Simulation summary

PET-OMat-S (machine-learned potential) predicts that TaRhNi4 in F-43m has an E_form of -0.29 eV/atom.

optB88-vdW gives tetragonal barium indium oxide Ba3In2O6 in I4/mmm (+1.5% uniaxial strain along [100], other dimensions held) a conduction-band effective mass of 0.29 mₑ.

SevenNet-0 (machine-learned potential) predicts that tetragonal intermetallic Ta2Re in I4/mmm has a frequency of the lowest Γ-point optical mode (negative values denote imaginary frequencies) of 86.79 cm⁻¹.

DFT-HSE06 predicts that orthorhombic Ag3GeTe4 in Pmn2_1 has a calculated electronic band gap of 0.00 eV.

DFT-PBEsol predicts that tetragonal potassium scandium niobium oxide KScNb2O6 in I-42m has a volume of 11.9 Å³ per atom.

DFT-r2SCAN predicts that AgTaO3 in C2/m (at 1.5 GPa) has a lattice parameter a of 10.28 Å, a unit-cell edge length b of 3.792 Å, a cell parameter along the c axis of 6.863 Å, a crystallographic density Dx of 8.535 g/cm3, a ⟨dNN⟩ of 1.979 Å and a d_min(Ta–first shell) of 1.830 Å. Experimentally, AgTaO3 (perovskite type) at ambient pressure has a density of 9.244 g/cm³ (X-ray cell volume).

DFT-HSE06 predicts that rhombohedral nickel copper antimonide Ni5CuSb2 in R-3m (R-3m order with 100% unlike pairs) has a calculated electronic band gap of 0.00 eV.

DFT (LDA) gives rhombohedral Bi3AsTe6 in R3m a calculated electronic band gap of 0.25 eV.

DFT-HSE06 predicts that hexagonal intermetallic SrPdCu4 in P-6m2 (remark: doubtful: it includes the strain energy of another functional's geometry) has an E_form of -0.23 eV/atom.

DFT-r2SCAN predicts that LaPt2Ni in P4/mmm has a N(E) within ~0.2 eV of EF of 0.761 states/eV per atom, an average Fermi velocity of 3.377 10⁵ m/s, a GH of 50.86 GPa, an isotropic Young's modulus in the Voigt–Reuss–Hill (VRH) scheme of 136.3 GPa, a C11 of 193.0 GPa and a C12 of 106.1 GPa.

DFT-r2SCAN predicts that orthorhombic intermetallic MoRu5 in Cmmm (at 1.5 GPa) has a longest Ru–X distance (X = first-shell neighbor) of 2.721 Å and a dilatation ΔV/V of -0.459 %.

DFT-r2SCAN gives tetragonal ordered GaAs0.25Sb0.75 in I-42m a C33 of 91.19 GPa, a C44 of 46.30 GPa, a Poisson's ratio νH in the Hill approximation of 0.236, a HV (empirical estimate) of 5.557 GPa, a speed of sound (longitudinal, polycrystalline) of 4.405 km s⁻¹ and an aggregate shear-wave velocity VS of 2.591 km s⁻¹.

r2SCAN+D3(BJ)-ATM predicts that 6R-TaSe2 has a N(E) within ~0.2 eV of EF of 0.604 states/eV per atom.

DD-PBE0 gives rhombohedral CO2 in R-3m (remark: doubtful: the result may have an error that comes from the set-up or the analysis) a median optical transition energy of 15.59 eV.

DFT-r2SCAN predicts that trigonal intermetallic Sr6AgPt in P3 has a volume of 45.2 Å³ per atom.

PET-MAD-S 1.6 (machine-learned potential) gives V5Rh6Ni in Immm a volume of 13.3 Å³ per atom.

r2SCAN+rVV10 predicts that triclinic ordered Sn1.5Ge1.5Cl8 in P1 (+1.5% uniaxial strain along [100]) has a volume of 26.2 Å³ per atom.

DFT (LDA) predicts that trigonal Nb2Ti3S2Se8 in P3m1 (on the lattice of Nb2Sn3S2Se8) has a N(E) within ~0.4 eV of EF of 0.548 states/eV per atom.

SevenNet-l3i5 (machine-learned potential) predicts that Na2ThF6 in Immm has a B0 of 41 GPa.

MACE-MPA-0 (machine-learned potential) predicts that MgBeSi2As4 in I-4 has a GH of 32.19 GPa, an isotropic Young's modulus in the Voigt–Reuss–Hill (VRH) scheme of 83.86 GPa, a C11 of 103.0 GPa, a C12 of 55.84 GPa, a C13 of 57.15 GPa and a C33 of 92.00 GPa.

DFT-r2SCAN predicts that rhombohedral magnesium lanthanum iron oxide MgLa2FeO6 in R-3 has a net magnetization of 0.20 Bohr magnetons per atom.

DD-RSH-CAM predicts that tetragonal CdB2O4 in I4/m (-1.2% uniaxial strain along [001]) has a calculated electronic band gap of 6.22 eV.

MACE-MPA-0 (machine-learned potential) predicts that γ-TiAl (+2.25% uniaxial strain along [110]) has a frequency of the lowest Γ-point optical mode (negative values denote imaginary frequencies) of 220.5 cm⁻¹.

MACE-MPA-0 (machine-learned potential) gives monoclinic ZrGe2Si3N8 in Pm (remark: without LO-TO splitting) a highest phonon wavenumber at q = 0 (without LO–TO splitting) of 895 cm⁻¹.